interfacial N dangling bond backed by three Ga, with Cl added, in Si3N4 on the polar faces of Al0.25Ga0.75N, distance from interface 2 1.0 Å, within Al0.25Ga0.75N, (000-1) N-face in contact with Si3N4 by DFT-HSE06 (remark: one site in one model; a lower structure may be missing; the passivant also bonds to other atoms; the passivant doesn't stay bonded at the defect; the defect moves or rebonds away from this site; this method missed its lab check) → transition level above valence band of Al0.25Ga0.75N (0/-2) 2.02 eV
substitutional Ga on the Si site near the interface of SiO2 on the polar faces of Al0.25Ga0.75N, SiO2/Al0.25Ga0.75N interface #2 (N-polar, (000-1)), 5.8 Å on the amorphous SiO2 side, bonded to 4 O by DFT-HSE06 (remark: one site in one model; includes a wider rearrangement of the stack; involves a charge at which the stack's own anions bond to each other; this method missed its lab check) → transition level above valence band of Al0.25Ga0.75N (+1/-1) 0.81 eV, transition level below conduction band of Al0.25Ga0.75N (+1/-1) 2.91 eV, transition level above valence band of amorphous SiO2 (+1/-1) 1.64 eV, transition level below conduction band of amorphous SiO2 (+1/-1) 5.83 eV